Task: estimate the LAK ΔSCF on r2SCAN geometries result for an O atom (neighbours Ga at 1.82 Å (which has 4 O), Ga at 1.88 Å (5 O), Zn at 2.06 Å (5 O)) in amorphous In-Ga-Zn oxide (In:Ga:Zn = 1:4:1) (defect-free, quenched sample 8) (remark: not checked against measurements; a learned potential made the glass).
Answer: XPS chemical shift ΔEb of the O 1s level relative to its mean in the defect-free film -0.25 eV

Q: What does HSE06 ΔSCF give for an O atom (bonded to 1 H at 0.96 Å, 1 Si at 1.68 Å and 1 In at 2.39 Å; bonded to the added H; 2.0 Å into the amorphous SiO2 from the interface) at interstitial H (charge +1; 2.8 Å into the amorphous SiO2 from the interface) in a stack of model 2 of an amorphous SiO2 film on amorphous InGaZnO4 (remark: atoms' shifts narrowly missed their lab check; one small model of the interface; includes this model's interface dipole)?
A: The O 1s BE shift (reference: mean peak position inside the amorphous InGaZnO4, defect absent) is 3.73 eV.

Task: estimate the LAK ΔSCF on r2SCAN geometries result for an O atom (neighbours Zn at 1.95 Å (which has 4 O), Zn at 2.03 Å (5 O), Zn at 2.11 Å (4 O), In at 2.19 Å (5 O); 1.75 Å from the defect) at an O vacancy (charge +2; the missing O was bonded to 1 In and 2 Zn; nearest metals Zn at 2.2 Å, In at 2.2 Å, Zn at 2.2 Å, Zn at 2.5 Å and Zn at 2.8 Å) in amorphous indium-zinc oxide (1:3 In:Zn) (remark: not checked against measurements; a learned potential made the glass; without the cell's charged background, about 0.2 eV higher per unit of positive charge).
Answer: XPS chemical shift ΔEb of the O 1s level relative to its mean in the defect-free film 0.13 eV

Q: What does LAK ΔSCF on r2SCAN geometries give for an O atom (of a hydroxyl; neighbours Zn at 2.06 Å (which has 4 O), Zn at 2.14 Å (5 O), Zn at 2.15 Å (4 O); H at 0.976 Å; 0.98 Å from the defect) at interstitial H (charge -1; as a hydroxyl; nearest metals Zn at 2.4 Å, Zn at 2.5 Å, Zn at 2.7 Å, Zn at 2.8 Å and In at 2.8 Å) in amorphous indium-zinc oxide (1:5 In:Zn) (remark: a learned potential made the glass; it may ionize in a larger cell; metals trap two of the electrons, and in HSE06 such forms are almost never as stable as charge +1; includes a lasting rearrangement of the glass; without the cell's charged background, about 0.2 eV higher per unit of positive charge)?
A: The XPS chemical shift ΔEb of the O 1s level relative to its mean in the defect-free film is 1.58 eV.

Q: What does HSE06 ΔSCF on r2SCAN+rVV10 geometries give for an O atom (in C4H13HfN2O; bonded to H and Hf, and to Zr of the surface) of the adsorbed product of the step O-Hf(NMe2)3* + H2O → O-Hf(NMe2)2(OH)* + HNMe2 (earlier: Hf(NMe2)4 binds at O-H and loses NMe2 as HNMe2) on hydroxylated monoclinic ZrO2(-111), with 4.5 bridging OH per nm² (coverage 0.75 per nm²) (remark: not checked against measurements; the product may have lower forms)?
A: The XPS chemical shift of O 1s vs. O bonded to 2 H in H2O(g) is -3.04 eV.

Q: What does HSE06 ΔSCF on r2SCAN geometries give for an O atom (neighbours Ga at 1.85 Å (which has 4 O), Ga at 1.85 Å (4 O), Ga at 1.94 Å (4 O); 2.19 Å from the defect) at an O vacancy holding one H (charge +1; as H on metal; the missing O was bonded to 3 Ga; nearest metals Ga at 1.8 Å, Ga at 2.2 Å, Ga at 2.3 Å, Ga at 3.1 Å and Ga at 3.6 Å) in amorphous Ga2O3 (remark: not checked against measurements; a learned potential made the glass; without the cell's charged background, about 0.2 eV higher per unit of positive charge)?
A: The XPS chemical shift ΔEb of the O 1s level relative to its mean in the defect-free film is 0.82 eV.

Task: estimate the PBEsol ΔSCF on r2SCAN+rVV10 geometries result for an O atom (bonded to H and C, and to La of the surface; donating an H bond to O) of intact adsorbed hexafluoroacetylacetone (enol) on clean (0001) surface of hexagonal La2O3 (adsorbed at a surface density of 0.83 × 10¹⁴ per cm²) (remark: its lab check passed, but had no case like this; the substrate's O line converged slowly; a little less sure, as it converged slowly).
Answer: XPS chemical shift of O 1s from the substrate component 3.89 eV

Task: estimate the HSE06 ΔSCF result for an O atom (bonded to 3 Hf at 2.03 to 2.27 Å; 4.6 Å from the defect's centre; 3.3 Å into the amorphous HfO2 from the interface) at an O vacancy with added H (charge +1; 1.7 Å into the amorphous HfO2 from the interface) in a stack of HfO2-covered Si(001) (remark: atoms' shifts narrowly missed their lab check; one small model of the interface; atoms move off their sites; the passivant doesn't stay bonded at the defect).
Answer: O 1s BE shift (reference: mean peak position inside the amorphous HfO2, defect absent) -0.37 eV

Q: What does r2SCAN ΔSCF give for an O atom (of a hydroxyl; neighbours Zn at 1.90 Å (which has 4 O), Zn at 2.21 Å (5 O), In at 2.30 Å (6 O); H at 0.997 Å; 1.0 Å from the defect) at interstitial H (charge -1; as a hydroxyl; nearest metals Zn at 2.3 Å, Zn at 2.4 Å, Ga at 2.6 Å, Zn at 2.6 Å and In at 3.0 Å) in amorphous 1:3:6 indium-gallium-zinc oxide (remark: a learned potential made the glass; metals trap two of the electrons, and in HSE06 such forms are almost never as stable as charge +1; includes a lasting rearrangement of the glass; without the cell's charged background, about 0.2 eV higher per unit of positive charge)?
A: The XPS chemical shift ΔEb of the O 1s level relative to its mean in the defect-free film is 0.16 eV.

Task: estimate the r2SCAN ΔSCF on HSE06 geometries result for an O atom (bonded to 1 Ga at 1.90 Å, 1 Zn at 1.97 Å and 2 In at 2.15 to 2.25 Å; 3.2 Å from the defect's centre; 7.0 Å into the amorphous InGaZnO4 from the other interface) at an O vacancy with added 2 H (charge +2; 6.8 Å into the amorphous InGaZnO4 from the interface) in a stack of amorphous Al2O3 on amorphous InGaZnO4 (remark: atoms' shifts narrowly missed their lab check; one small model of the interface; includes a wider rearrangement of the stack; atoms move off their sites).
Answer: XPS binding-energy shift of O 1s from the same atom's defect-free value 0.61 eV

Q: What does LAK ΔSCF on r2SCAN geometries give for an O atom (neighbours In at 2.10 Å (which has 6 O), In at 2.16 Å (5 O), In at 2.17 Å (6 O); 3.9 Å from the defect) at an O vacancy holding one H (charge -1; as H on metal; the missing O was bonded to 1 In and 3 Zn; nearest metals Zn at 1.9 Å, Zn at 2.1 Å, In at 2.3 Å, Zn at 2.4 Å and Zn at 2.8 Å) in amorphous indium-zinc oxide (1:2 In:Zn) (remark: not checked against measurements; a learned potential made the glass; it may ionize in a larger cell; metals trap two of the electrons, and in HSE06 such forms are almost never as stable as charge +1; without the cell's charged background, about 0.2 eV higher per unit of positive charge)?
A: The XPS chemical shift ΔEb of the O 1s level relative to its mean in the defect-free film is -0.53 eV.

Q: What does LAK ΔSCF on r2SCAN geometries give for an O atom (neighbours Ga at 1.94 Å (which has 5 O), Ga at 2.09 Å (6 O), In at 2.22 Å (5 O), In at 2.24 Å (6 O)) in amorphous indium-gallium oxide (1:1 In:Ga) (defect-free quenched configuration #5) (remark: not checked against measurements; a learned potential made the glass)?
A: The XPS chemical shift ΔEb of the O 1s level relative to its mean in the defect-free film is 0.34 eV.